Calculated properties

L12 Mn3Ir [Pm-3m] | DFT-PBE | heat of formation -0.2 eV atom⁻¹
rhombohedral intermetallic Ti4CrMn6Fe [R-3m] | DFT-r2SCAN | heat of formation -0.1 eV atom⁻¹
Sr2CaP2 [P-3m1] | LAK | heat of formation -1.2 eV atom⁻¹
tetragonal intermetallic LiSc2Pd [P4/mmm] | DFT-PBE | heat of formation -0.4 eV atom⁻¹
cubic intermetallic LuMg3 [Fm-3m] | DFT-r2SCAN | heat of formation 0.0 eV atom⁻¹
orthorhombic copper aluminum tin sulfide (CuAlSnS4) [P222] | HSEsol | heat of formation -0.7 eV atom⁻¹
hexagonal Ra2AcSbO6 [P63mc] | DFT-HSE06 | heat of formation -2.5 eV atom⁻¹
orthorhombic intermetallic TmAu2 [Imma] | DFT-PBE | heat of formation -0.8 eV atom⁻¹
Hf2Os2CuAl2 [I4mm] | DFT-r2SCAN | heat of formation -0.5 eV atom⁻¹
triclinic scandium vanadium oxide (ScV3O6) [P1] | r²SCAN+U | heat of formation -2.9 eV atom⁻¹
monoclinic Li5CSe2 [C2/m] | DFT-PBEsol | heat of formation -0.9 eV atom⁻¹
orthorhombic zirconium iridium silicide (ZrIrSi) [Pnma], no spin | DFT-PBE | heat of formation -1.1 eV atom⁻¹
orthorhombic silver magnesium aluminum fluoride (AgMgAlF6) [Pmc21] | DFT-r2SCAN | heat of formation -3.2 eV atom⁻¹
monoclinic In2ClF [P21/m] | r²SCAN+rVV10 | heat of formation -1.4 eV atom⁻¹
orthorhombic calcium yttrium manganese germanide (CaYMnGe2) [Cmcm] | DFT-r2SCAN | heat of formation -0.7 eV atom⁻¹
AgCoCl4 [P2/m] | r²SCAN+U | heat of formation -0.8 eV atom⁻¹
orthorhombic intermetallic TbRhZn [Pnma] | DFT-PBE | heat of formation -0.7 eV atom⁻¹
monoclinic iron vanadium oxide (Fe2VO5) [C2/c] | DFT-HSE06 | heat of formation -2.0 eV atom⁻¹
orthorhombic zirconium niobium phosphide (ZrNbP) [Pnma] | DFT-PBE | heat of formation -1.1 eV atom⁻¹
Lu2MgTiO6 [Ibca] | r²SCANh | heat of formation -3.5 eV atom⁻¹
cubic NaPbTiOsO6 [F-43m] | r²SCAN+rVV10 | heat of formation -2.0 eV atom⁻¹
monoclinic sodium magnesium nickel oxide (Na3MgNi4O8) [C2/m] | DFT-r2SCAN | heat of formation -1.5 eV atom⁻¹
MnFe2Sn2O7(OH)3 [Pmn21] | DFT-r2SCAN | heat of formation -1.6 eV atom⁻¹
triclinic FeVO4 [P-1] | DFT-HSE06 | heat of formation -2.1 eV atom⁻¹; vs expt.: formation enthalpy -277.72 kcal/mol (298 K)